| formula | space group | method | remark | result |
|---|---|---|---|---|
| LuAlSi2O7 | C2, #5 | r2SCAN+D3(BJ)-ATM | doubtful | direction-averaged hole mass m_h (harmonic mean) 2.776 m₀ |
| SnSc4Te7 | P-3m1, #164 | OFR2 | - | direction-averaged hole mass m_h (harmonic mean) 0.507 m₀ |
| CdAlNO | Pmc2_1, #26 | r2SCAN+D3(BJ)-ATM | - | direction-averaged hole mass m_h (harmonic mean) 1.062 m₀ |
| Al4Se5S | P1 | r2SCAN+rVV10 | - | direction-averaged hole mass m_h (harmonic mean) 1.149 m₀; E_mix (ref. Al2Se3 and Al2S3, both Cc) 5.252 meV atom⁻¹ |